Simulation summary

| Compound | Space group | System | Theory | Remark | Result |
|---|---|---|---|---|---|
| RhAl3 | P42/mnm | Ir substituting for Rh, 1 in 8 | DFT-HSE06 | - | average DOS within approximately ±0.4 eV of the Fermi level 0.155 states/eV per atom |
| orthorhombic NbMoSn2S8 | Pmm2 | - | DFT-HSE06 | - | average DOS within approximately ±0.4 eV of the Fermi level 0.275 states/eV per atom |
| Mg4Zn3 | R-3 | neutral Mg vacancy (next to 2 Mg and 6 Zn), 28-atom cell | r2SCAN+rVV10 | - | average DOS within approximately ±0.4 eV of the Fermi level 0.296 states/eV per atom |
| monoclinic NbWO5 | C2/c | - | DFT-HSE06 | - | average DOS within approximately ±0.4 eV of the Fermi level 0.310 states/eV per atom |
| Cu | Fm-3m | Be substituting for Cu, 3.7% Be | PBEsol+D3(BJ) | doubtful | average DOS within approximately ±0.4 eV of the Fermi level 0.252 states/eV per atom |
| HfZr4MoN6 | P3m1 | W substituting for Zr (site 1 of 4), 1 in 16 | DFT-HSE06 | - | average DOS within approximately ±0.4 eV of the Fermi level 0.230 states/eV per atom |
| rhombohedral Y8C3N | R-3m | neutral N-on-C antisite defect (N_C), 24-atom cell | DFT-PBEsol | - | average DOS within approximately ±0.4 eV of the Fermi level 0.816 states/eV per atom |
| orthorhombic HfWTi2O8 | Cmmm | neutral Hf-on-Ti antisite defect (Hf_Ti), 24-atom cell | SG4 | - | average DOS within approximately ±0.4 eV of the Fermi level 0.498 states/eV per atom |
| tetragonal Ca2InGaN2 | P4mm | - | DFT-r2SCAN | doubtful | average DOS within approximately ±0.4 eV of the Fermi level 0.114 states/eV per atom |
| rhombohedral HfZr3NbN5 | R3m | neutral interstitial B atom (B_i), 30-atom cell | BEEF-vdW | - | average DOS within approximately ±0.4 eV of the Fermi level 0.313 states/eV per atom |
| Pt9AuCu2 | P4/mmm | neutral Pt vacancy (site 4 of 4), 48-atom cell | DFT-HSE06 | - | average DOS within approximately ±0.4 eV of the Fermi level 0.604 states/eV per atom |
| Mg4IrPdGe2 | P-6m2 | Sn substituting for Ge (next to 3 Ir), 12.5% Sn | DFT-HSE06 | - | average DOS within approximately ±0.4 eV of the Fermi level 0.163 states/eV per atom |
| orthorhombic iron monoboride (FeB) | Cmcm | Fe-site Mn (Mn_Fe), 1 in 12 | DFT (LDA) | - | average DOS within approximately ±0.4 eV of the Fermi level 0.809 states/eV per atom; electron spin polarization in an energy window around EF -45.79 %; total spin moment per cell 13.02 μ_B; maximum spin magnetic moment on a single atom 1.635 μ_B |
| fluorite-type PtIn2 | - | Pt-site W (W_Pt), 1 in 8 | DFT-r2SCAN | - | average DOS within approximately ±0.4 eV of the Fermi level 0.433 states/eV per atom |
| hexagonal Ti6PtSn2 | P-62m | neutral Ti self-interstitial (Ti_i), 27-atom cell | rev-vdW-DF2 | - | average DOS within approximately ±0.4 eV of the Fermi level 1.088 states/eV per atom |
| rhombohedral Cu4Al3 | R-3 | neutral Cu-on-Al antisite defect (Cu_Al), 28-atom cell | r2SCAN+D3(BJ)-ATM | - | average DOS within approximately ±0.4 eV of the Fermi level 0.174 states/eV per atom |
| hexagonal BaPt4Al6 | P-6m2 | neutral Al-on-Pt antisite defect (Al_Pt) (9-fold site), 33-atom cell | MS1 | - | average DOS within approximately ±0.4 eV of the Fermi level 0.325 states/eV per atom |
| C15 NbCr2 | - | - | rMS-RPBEl | - | average DOS within approximately ±0.4 eV of the Fermi level 1.052 states/eV per atom |
| γ′-TaCo3 | - | - | r2SCAN+rVV10 | - | average DOS within approximately ±0.4 eV of the Fermi level 0.819 states/eV per atom |
| U2Ir2Sn | P4/mbm | - | LDA+SOC | - | average DOS within approximately ±0.4 eV of the Fermi level 1.893 states/eV per atom; maximum spin magnetic moment on a single atom 0.418 μ_B; maximum absolute site-resolved orbital moment m_orb 0.796 μ_B |
| Zr2Si | I4/mcm | Mn substituting for Zr, 1 in 16 | DFT-r2SCAN | - | average DOS within approximately ±0.4 eV of the Fermi level 0.539 states/eV per atom; electron spin polarization in an energy window around EF 10.55 %; total spin moment per cell 1.902 μ_B; maximum spin magnetic moment on a single atom 3.522 μ_B |
| beta-ZrSi | Cmcm | Ge substituting for Si, 1 in 12 | DFT-r2SCAN | - | average DOS within approximately ±0.4 eV of the Fermi level 0.321 states/eV per atom |
| hexagonal Sc3Pd2In4 | P-6 | neutral Sc-on-In antisite defect (Sc_In) (9-fold site), 27-atom cell | HSEsol | - | average DOS within approximately ±0.4 eV of the Fermi level 0.379 states/eV per atom |
| tetragonal NiAuSn4 | P4/mmm | - | vdW-DF-C09 | - | average DOS within approximately ±0.4 eV of the Fermi level 0.466 states/eV per atom |
| orthorhombic Mo4C3Si | Pmm2 | Si-site In (In_Si), 1 in 4 | HISS | - | average DOS within approximately ±0.4 eV of the Fermi level 0.247 states/eV per atom |
| famatinite-type Cu3SbSe4 | - | Sb-site In (In_Sb), 1 in 4 | r2SCAN+SOC | - | average DOS within approximately ±0.4 eV of the Fermi level 0.400 states/eV per atom |
| TiMo3S5Se3 | Cm | Sb substituting for Se (site 2 of 3), 1 in 6 | r2SCAN+rVV10 | - | average DOS within approximately ±0.4 eV of the Fermi level 0.485 states/eV per atom |
| orthorhombic Ge2Si5C | Amm2 | - | GFN1-xTB (tight binding) | - | average DOS within approximately ±0.4 eV of the Fermi level 0.183 states/eV per atom |
| D022 TiAl3 | I4/mmm | Cu substituting for Al (site 1 of 2), 1 in 27 | DFT (LDA) | - | average DOS within approximately ±0.4 eV of the Fermi level 0.548 states/eV per atom |
| orthorhombic HfTiSi4 | F222 | neutral Ti-on-Hf antisite defect (Ti_Hf), 36-atom cell | DFT-PBEsol | - | average DOS within approximately ±0.4 eV of the Fermi level 0.355 states/eV per atom |
| TiMo3Te8 | Pmm2 | - | r2SCAN+rVV10 | - | average DOS within approximately ±0.4 eV of the Fermi level 0.426 states/eV per atom |
| Nb6WRh | I4/mmm | neutral W vacancy, 32-atom cell | DFT-r2SCAN | - | average DOS within approximately ±0.4 eV of the Fermi level 0.830 states/eV per atom |